B3LYP-D4/C-PCM run on first intermediate in the aqueous cleavage of the Si-O bond of Si(OH)F2-OH by H2PO4⁻, 3 further explicit waters, etchant at 1 mol/L, associative path; at this point: adduct finished: Si–O distance to the leaving group = 1.679 angstrom
rev-vdW-DF2 run on cyclo[C(CH)CHCHCHCH]* → cyclo[C(C)CHCHCHCH]* + H* on Rh(100) (remark: this method missed its lab check) finished: transition-state energy relative to the adsorbed reactant = 0.57 eV
r2SCAN run on TaC [Fm-3m], S bound to the C vacancy, S coordinated by 6 Ta and 12 C (remark: rough, from a coarse k-mesh) finished: relaxation volume = 10.2 Å3
transition-state theory on HSE06-D3(BJ)//r2SCAN+rVV10 run on silicon (100) surface in the 2×1 reconstruction with one fluorine atom at each end of every dimer, etch step Br2(g) → Br (on a further Si) + Br (on a further Si), with the surface's Si-Si parted (the first reaction of Br2 near the Si-Si back bond of (*Si)SiF3; once the site has reacted with 2 F2), computational cell spanning 1.18 nm² in the surface plane (remark: r2SCAN+rVV10 missed its lab check on barriers; another bond may react more easily) finished: log10(r/s⁻¹) for barrier crossing per vacant site from the gas at 1 Torr and 25 °C = -3.9, log10(r/s⁻¹) for barrier crossing per vacant site from the gas at 1 Torr and 250 °C = -1.4, log10(r/s⁻¹) for barrier crossing per vacant site from the gas at 1 Torr and 600 °C = 0.0, log10(k/s⁻¹) for barrier crossing from the adsorbed state at 25 °C = 2.4, log10(k/s⁻¹) for barrier crossing from the adsorbed state at 250 °C = 6.5, log10(k/s⁻¹) for barrier crossing from the adsorbed state at 600 °C = 8.7